{"compound": "baddeleyite (ZrO2)", "system": "Ru atom occupying a Zr lattice site (Ru_Zr), charge +2, spin 1, about C1 symmetry, nucleus: Zr with 7 O at 2.04 to 2.27 Å, 3.45 Å from the atom with the most spin", "method": "DD-PBE0 on HSE06 geometries", "remark": "hardly checked against measurements for such a metal; the ground state is unsure; the isotropic part is numerically unsure by about 3 MHz; the isotropic part lacks core polarization", "⁹¹Zr isotropic hyperfine coupling constant [MHz]": -5.09}